Calculated properties

Within hybrid DFT (HSE06), HgCPN (No. 11) is found to have a computed band gap of 3.20 eV.
Al3NPAs (Imm2) (-3% biaxial strain in the (001) plane) was studied in DFT (PBEsol), where its computed band gap equals 0.00 eV.
SrMg2P2 (No. 139) was studied in MACE-MPA-0 (machine-learned potential) (remark: without LO-TO splitting), where its highest zone-center phonon equals 316 cm-1.
Within MACE-MPA-0 (machine-learned potential), BeCdZn2S4 (R3m) (+3% biaxial strain in the (0001) plane, other dimensions held) is found to have an energy relative to the unstrained cell of 16.05 meV/atom and a mean in-plane stress, positive in tension of 3.985 GPa.
Ga3AlPAs3 (No. 25) was studied in DFT (r2SCAN) (remark: without LO-TO splitting), where its highest zone-center phonon equals 418 cm-1.
Within hybrid DFT (HSE06), SrRuRhP2 (No. 119) is found to have a density of states within about 0.2 eV of the Fermi level of 0.247 states/eV per atom, a shear modulus (Hill average) of 49.59 GPa, a Young's modulus (Hill average) of 127.8 GPa, an elastic constant C11 of 250.8 GPa, an elastic constant C12 of 96.10 GPa and an elastic constant C13 of 50.46 GPa.
Within r2SCAN0, KInMo2O8 (P-3m1) is found to have a computed band gap of 6.77 eV.
Within DFT (PBEsol), PbSn2S3 (No. 164) (in the unit cell of PbSn2Se3) is found to have a mean distance to the nearest neighbour of 2.990 Å and a mean distance from the S site to its 6 nearest neighbours of 3.001 Å.
Experimentally, ZrO2 (P42/nmc) has a band gap of 5.8 eV (tetragonal). tetragonal ZrO2 was studied in DFT (r2SCAN), where its computed band gap equals 4.60 eV.
Within DFT (r2SCAN), Co4Pt (No. 87) is found to have a density of states within about 0.4 eV of the Fermi level of 0.889 states/eV per atom, a spin polarisation near the Fermi level of -72.31 % and a largest spin moment on one atom of 2.025 μB.
CaZn2SO6 (No. 148) was studied in MACE-MPA-0+D3(BJ) (machine-learned potential), where its shear modulus (Hill average) equals 51.80 GPa, its Young's modulus (Hill average) equals 133.8 GPa, its Poisson's ratio (Hill average) equals 0.291, its longitudinal speed of sound in a polycrystal equals 6.306 km/s, its transverse speed of sound in a polycrystal equals 3.421 km/s and its elastic Debye temperature equals 507.7 K.
Cd2Be2STe3 (No. 156) was studied in LDA+U, where its volume equals 25.0 Å³/atom.
YP2 (P6/mmm) was studied in DFT (PBEsol), where its formation energy equals -0.84 eV/atom.
YLi4Ag (No. 216) was studied in optB86b-vdW, where its formation energy equals 0.02 eV/atom.
Experiment gives unstrained InP (F-43m) a band gap of 1.42 eV. Within hybrid DFT (HSE06), zinc-blende InP (F-43m) (+2.4% shear strain between [110] and [001]) is found to have a computed band gap of 1.30 eV.
Within DFT (PBEsol), Cs2KNaOI2 (No. 71) ((001) plane strained biaxially by +1.2%) (remark: without LO-TO splitting) is found to have a highest zone-center phonon of 274 cm-1.
Within DFT (PBEsol), BaRuRhP2 (No. 119) is found to have a volume of 19.3 Å³/atom.
Within DFT-LDA, CuScSe2 (No. 123) is found to have a density of states within about 0.2 eV of the Fermi level of 0.366 states/eV per atom and a mean Fermi velocity of 4.762 10⁵ m/s.
ErSBr (No. 59) was studied in rVV10, where its magnetic moment equals 1.00 μB/atom.
Within DFT (PBEsol), TlSbF6 (No. 148) is found to have a bulk modulus of 14 GPa.
Experimentally, GeTe (R3m) has a thermal conductivity of 3 W/(m K) (1e+21 carriers per cm³, 300 K, lattice part, pristine, p-type). Experimentally, GeTe (rhombohedral, R3m) has a thermal conductivity of 3.37 W/(m K) (polycrystal, 7.8e+20 carriers per cm³, 298 K, lattice part). Experimentally, unstrained GeTe (R3m) has a thermal conductivity of 7 W/(m K) (300 K). alpha-GeTe (uniaxial [11-20] strain of +1%) was studied in PET-OMAD-S (machine-learned potential), where its mean lattice thermal conductivity at 300 K equals 5.379 W/(m K), its lattice thermal conductivity across the c axis at 300 K equals 5.508 W/(m K), its lattice thermal conductivity along the c axis at 300 K equals 5.122 W/(m K) and its mean lattice thermal conductivity at 300 K with a single isotope of each element equals 5.511 W/(m K).
Rb3NaI8 (No. 8) was studied in DFT (PBEsol), where its shear modulus (Hill average) equals 2.37 GPa, its Young's modulus (Hill average) equals 6.56 GPa, its Poisson's ratio (Hill average) equals 0.386, its longitudinal speed of sound in a polycrystal equals 1.823 km/s and its transverse speed of sound in a polycrystal equals 0.786 km/s.
In the lab, GaAs0.2Sb0.8 (alloy, F-43m) shows a band gap of 0.68 eV (polycrystal, 300 K, optical). Within hybrid DFT (HSE06), Ga5AsSb4 (No. 119) is found to have a computed band gap of 0.69 eV.
ZnIn4N4S (No. 160) was studied in DFT (r2SCAN), where its formation energy equals -0.24 eV/atom.